{"compound": "TiW", "space_group": "No. 65", "system": "+3.6% [001] uniaxial strain", "method": "DFT-LDA", "lowest optical phonon frequency at Γ (imaginary shown as negative) [cm^-1]": 151.1}
{"compound": "CrHf3N4", "space_group": "No. 12", "method": "MACE-MPA-0 (machine-learned potential)", "lowest optical phonon frequency at Γ (imaginary shown as negative) [cm^-1]": 94.95}
{"compound": "cubic S2Ti", "system": "under an applied pressure of 4 GPa", "method": "GGA-PBE", "lowest optical phonon frequency at Γ (imaginary shown as negative) [cm^-1]": 76.61}
{"compound": "TiCo", "space_group": "Pm-3m", "system": "-3% biaxial strain in the (001) plane", "method": "PET-OMat-S (machine-learned potential)", "remark": "not the ground state", "lowest optical phonon frequency at Γ (imaginary shown as negative) [cm^-1]": 221.5}
{"compound": "AgPt2Zn", "space_group": "No. 123", "system": "-2% (001) biaxial strain", "method": "GGA-PBEsol", "lowest optical phonon frequency at Γ (imaginary shown as negative) [cm^-1]": 101.2}
{"compound": "wurtzite BeTe", "method": "GGA-PBEsol", "lowest optical phonon frequency at Γ (imaginary shown as negative) [cm^-1]": 65.34}
{"compound": "N2W", "space_group": "No. 194", "method": "GGA-PBEsol", "lowest optical phonon frequency at Γ (imaginary shown as negative) [cm^-1]": 122.8, "relative permittivity ε_r (electronic contribution, averaged over directions)": 13.85, "static refractive index n(0) averaged over directions": 3.722}
{"compound": "AlGaNP", "space_group": "No. 156", "system": "-3% [11-20] uniaxial strain", "method": "MACE-MPA-0+D3(BJ) (machine-learned potential)", "lowest optical phonon frequency at Γ (imaginary shown as negative) [cm^-1]": 114.6}